bare anatase TiO2(101), ordered monolayer of the carboxylic acid C8H8O2 (R-COOH → RCOO* + H*, R = benzyl, H* on a surface anion), 3.45 molecules per nm², 2 per cell by BEEF-vdW on rev-vdW-DF2 geometries (remark: not checked against measurements) → ΔE_rxn per molecule (vs uncoated surface + gas, negative if favourable) -1.21 eV